Simulation summary

At the rev-vdW-DF2 level, H2* + Cl* → HCl* + H* on Co/Si-terminated CoSi(100) with a Cl precoverage of 8.5 per nm² (1.17 nm² surface supercell) (remark: the barrier may be too high, as the path starts above the reactants' lowest state; the surface itself rearranges) shows a H-H distance in the transition state (breaking bond) of 0.97 Å, a H-Cl distance in the transition state (forming bond) of 1.79 Å, a magnitude of the transition state's imaginary frequency (rigid slab) of 134 cm-1, a net Bader charge on the adsorbate in the transition state of -0.37 e and a zero-point correction to the forward barrier of -0.07 eV.
At the r2SCAN on HSE06 geometries level, a carbon–magnesium defect pair (C_{O}–Mg_{Hf}) in HfO2 (space group Pca21, #29) (charge +1, spin 1/2, on the O site with 3 Hf at a mean 2.10 Å, about C1 symmetry, nucleus: Hf with 6 O at 2.10 to 2.26 Å and 1 C at 2.26 Å, 2.26 Å from the atom with the most spin) (remark: the electron may be partly the host's own) shows a net spin on the atom (in its Voronoi cell) of 0.057 electrons.
At the r2SCAN+rVV10 level, the S_O substitutional defect near the interface of amorphous SiO2 on 1L MoS2 (2-coordinated site (all Si) in amorphous SiO2, 7.0 Å away from interface 2) (remark: one site in one model; shallow levels aren't counted) shows a stable charge across the gap of monolayer MoS2 of 0.00 e.
At the r²SCAN level, nickel incorporated on the niobium sublattice (Ni_{Nb}) in NbC (space group Fm-3m, #225) (remark: not checked against measurements) shows a solution energy (against bulk Ni and bulk Nb) of 3.92 eV.
At the r²SCAN level, a Zn atom (neighbours O at 1.88, 1.93 and 2.03 Å; H at 1.66 Å; nearest metal Zn at 2.66 Å; 1.66 Å from the defect) at interstitial H (charge -1; as H on metal; nearest metals Zn at 1.7 Å, Zn at 1.8 Å, Zn at 1.9 Å, Ga at 3.5 Å and In at 3.5 Å) in In-Ga-Zn oxide (amorphous, 2:1:3 metal atomic ratio) (remark: such values missed their lab check; a learned potential made the glass; usually not the lowest form at this charge; includes a lasting rearrangement of the glass) shows a quadrupole coupling C_Q of ⁶⁷Zn of -17.9 MHz and a field-gradient asymmetry η of 0.42.
At the r²SCAN level, O vacancy with added H near the amorphous SiO2/amorphous InGaZnO4 interface (depth in a-InGaZnO4 = 3.1 Å, relative to interface 2) (remark: one site in one model; not checked against measurements) shows a binding energy (positive if bound) relative to interstitial H 6.0 Å into the amorphous InGaZnO4 (Fermi level at the CBM of amorphous InGaZnO4) of -0.09 eV.
At the ωB97X-D3(BJ) level, the gas-phase oxidative addition TaHCp2 + GeH4 → TaH2(GeH3)Cp2 shows a Hirshfeld charge on the Ta in the product of 0.25 e.
According to rev-vdW-DF2, SiHCl3 adsorbed on the Si-terminated Mo3Si(110) surface pre-covered by 7.4 Br nm⁻² (1.35 nm² surface supercell) has a net Bader charge on the adsorbate of -0.01 e, a work function change on adsorption of 0.15 eV and a highest harmonic wavenumber of the adsorbate of 2246 cm-1.
At the ωB97M-V//r2SCAN+rVV10 level, the reaction Zr(CH3COO)2* + F* + CH3COOH(g) → Zr(CH3COO)3* + HF(g) at the added Zr atom (originally bonded to 6 F) on β-ZrF4(100) with one added ZrF4 unit (1.54 nm² cell) (remark: not checked against measurements; crowded by its periodic images) shows a reaction energy of the ligand's uptake of -0.55 eV.
At the r2SCAN on HSE06 geometries level, cadmium incorporated on the silicon sublattice (Cd_{Si}) in zincblende Si0.5Ge0.5 (an ordered alloy, charge 0, spin 1, about C3v symmetry, nucleus: Ge with 3 Si at 2.36 to 2.38 Å and 1 Cd at 2.60 Å, with the most spin, mean of 3 alike) (remark: the ground state is unsure; probably depends on the cell's size) shows a net spin on the atom (in its Voronoi cell) of 0.201 electrons.
According to optB88-vdW//rev-vdW-DF2, the elementary step AlCl2(ads) + CuCl(ads) → AlCl3(ads) + Cu(ads) on θ-CuAl2(101) (Al/Cu termination) (remark: this method puts whole depositions too far uphill) has a reaction energy (each species adsorbed separately) of -0.23 eV.
At the rev-vdW-DF2 level, an ordered monolayer of the alkyne C14H26 (R-C≡CH → RCC* + ½ H2, R = dodecyl) on bare Ni(111) (4.81 molecules per nm², 1 per cell) (remark: this kind of calculation missed its lab check; such tilts were far too large) shows a tilt of the tails from the surface normal of 34 degrees.
According to PBEsol, selenium incorporated on the nitrogen sublattice (Se_{N}) in beta-Si3N4 (N site at Wyckoff position 2c (3-fold axis), q = -1) (remark: its small supercell probably lowers the symmetry) has a distance from Se to Si (the nearest Si) of 2.16 Å, a stretching force constant between Se and Si (the nearest Si) of 15.5 eV/Å², a distance from Se to Si (the 2nd nearest Si) of 2.17 Å, a stretching force constant between Se and Si (the 2nd nearest Si) of 14.5 eV/Å², a distance from Se to Si (the 3rd nearest Si) of 3.07 Å and a stretching force constant between Se and Si (the 3rd nearest Si) of 1.5 eV/Å².
At the r²SCAN level, a V_Si-4H complex near the Si3N4/Si(001) interface (3.8 Å on the silicon side of interface no. 1) (remark: one site in one model; shallow levels aren't counted) shows a stable charge across the gap of Si of 0.00 e.
At the RPBE on rescaled rev-vdW-DF2 geometries level, interstitial phosphorus just below the rhodium (100) surface (1.7 P atoms/nm², lowest-energy site 2.15–4.3 Å below the surface) (remark: the same calculation in rev-vdW-DF2 missed its lab check on pure metals; a host atom moved far off its site) shows an absorption energy (P taken from gaseous PH3 minus 3/2 H2, negative if exothermic) of 0.25 eV and an energy relative to P on the surface of 2.75 eV.
At the r2SCAN+rVV10 level, C diffusion along the coincidence interface of Cu(111) with two sheets of 2H-MoS2 (matched at 19:12 surface cells, rotated by 6.6°, MoS2 strained by -0.2% and -0.2%) (remark: the same calculation in r2SCAN missed its lab check; an idealized interface) shows an activation energy including any defect formation (along [-101]) of 0.97 eV, an activation energy including any defect formation (along [1-21]) of 0.97 eV, an activation energy in the easiest direction minus the bulk's of -0.22 eV and an activation energy in the easiest direction minus the bulk's, plus the segregation energy of -0.45 eV.
According to harmonic transition-state theory on optB88-vdW//rev-vdW-DF2, SiH3N(CH3)2* → SiH2N(CH3)2* + H* on the Si-terminated CoSi2(111) surface with 1.3 iPr-amd/nm² preadsorbed (1.49 nm² cell, iPr-amd: N,N'-diisopropylacetamidinate) (remark: the same calculation in rev-vdW-DF2 missed its lab check on clean surfaces' barriers; it may split as it lands; may be too fast, as any rise to the separated fragments isn't counted) has a log10 of the forward rate constant in s⁻¹ (200 °C) of 6.5, a log10 of the forward rate constant in s⁻¹ (300 °C) of 7.6 and a log10 of the forward rate constant in s⁻¹ (400 °C) of 8.3.
According to r2SCAN+rVV10, (Mg, W) co-doped monoclinic ZrO2 (P21/c) with 6.25% Mg and 6.25% W on the cation sites (unstressed, disorder represented by a single Zr28Mg2W2O64 quasirandom cell) has a density of 5.988 g/cm³ and an effective polar phonon frequency of 340 cm-1.
According to PBEsol ΔSCF on HSE06 geometries, a Si atom (bonded to 1 N at 1.80 Å and 3 Si at 2.29 to 2.45 Å; 1.0 Å from the defect's centre; 1.3 Å into the amorphous Si4O5N2 from the interface) at an N vacancy (charge -1; 1.6 Å into the amorphous Si4O5N2 from the interface) in a stack of Si4O5N2 on Si(001) (remark: atoms' shifts narrowly missed their lab check; one small model of the interface; the frozen core made Si's shifts 12% too large in test molecules; includes this model's interface dipole; not converged with the cell's size) has a core-level Si 2p binding-energy shift (relative to the mean line inside the Si without the defect) of 0.35 eV and an initial-state part of the Si 2p shift (relative to the mean line inside the Si without the defect) of -0.11 eV.
According to r²SCAN, an O atom (bonded to 3 Ga; to 1 In and 3 Ga without the defect; 3.64 Å from the defect) at an O vacancy (charge 0; the missing O was bonded to 1 In and 2 Ga; nearest metals In at 1.4 Å, Ga at 1.5 Å, Ga at 2.5 Å, In at 3.4 Å and Ga at 3.6 Å) in amorphous indium-gallium oxide (1:5 In:Ga) (remark: such values missed their lab check; a learned potential made the glass) has a quadrupole coupling C_Q of ¹⁷O of 5.54 MHz and a field-gradient asymmetry η of 0.24.
According to HSE06 on r2SCAN geometries, an O atom (bonded to 2 In and 1 Ga; 3.34 Å from the defect) (the higher in coupling of 2 such) at an O vacancy with one H 3.4 Å away (charge -1; as H on metal; the missing O was bonded to 3 In and 1 Ga; the metals nearest to the vacant site are In at 1.5 Å, In at 2.0 Å, Ga at 2.2 Å, In at 3.3 Å and Ga at 3.6 Å) in amorphous In-Ga oxide (In:Ga = 1:1) (remark: such values missed their lab check; a learned potential made the glass; metals trap two of the electrons, and in HSE06 such forms are almost never as stable as charge +1) has a quadrupole coupling C_Q of ¹⁷O of 5.55 MHz.
According to r2SCAN+rVV10, a single Cr atom adsorbed at an A-type, square-microfaceted step of Co(0001) (remark: this method missed its lab check on barriers; functionals disagree on its spin) has a hopping barrier on the upper terrace of 0.093 eV, a hopping barrier along the step's foot of 0.201 eV, a barrier for descending the step by a hop, from its upper edge of 0.502 eV, a Ehrlich-Schwoebel barrier by a hop (descent saddle less terrace saddle) of 0.531 eV, a barrier for descending the step by exchange, from its upper edge of 0.388 eV and a Ehrlich-Schwoebel barrier by exchange (descent saddle less terrace saddle) of 0.417 eV.
According to r²SCAN, SiC (space group F-43m, #216) (under negative hydrostatic pressure) has a volume change (at 12% mean linear strain) of 40.5 %, a volume change (at 14% mean linear strain) of 48.2 %, a volume change (at 16% mean linear strain) of 56.1 %, a volume change (at 18% mean linear strain) of 64.3 % and a volume change (at 20% mean linear strain) of 72.8 %.
At the ωB97M-V/SMD//B3LYP-D4 level, the reaction of Si(OH)2(CH3)(OSiH3) with H3PO4 in aqueous solution to form CH4 and Si(OH)2(OSiH3)(OP(O)(OH)2) (1 M undissociated species in pure water, implicit solvent only) (remark: checked against only a few measurements) shows a Gibbs energy of reaction at 25 °C of -91.3 kJ/mol and an electronic energy of reaction of -102.4 kJ/mol.